Calculated properties

AlPd₂Pt (Fmmm) was studied in r2SCAN+SOC, where its calculated E_gap equals 0.0 eV.
CdZn₃Cu₂Ru₂ (Fmmm) ((001) in-plane biaxial strain of -1%) was studied in r2SCAN+SOC, where its calculated E_gap equals 0.0 eV.
MgLu3C (Pm-3m) was studied in vdW-DF-cx, where its calculated E_gap equals 0.0 eV.
Within HSE06+D3(BJ), HfSSe (P3m1) (at 0.5 GPa) is found to have a calculated E_gap of 0.8 eV.
Within HSE, AcKSeTe (R3m) is found to have a calculated E_gap of 2.7 eV.
Within DD-r2SCANH, SiSSe (Ima2) (at 4 GPa) is found to have a calculated E_gap of 3.3 eV.
AlInO₃ (Pm-3m) (in the LaAlO₃ lattice) was studied in WC, where its calculated E_gap equals 0.0 eV.
Within HISS, NbZr₂C (P-6m2) is found to have a calculated E_gap of 0.0 eV.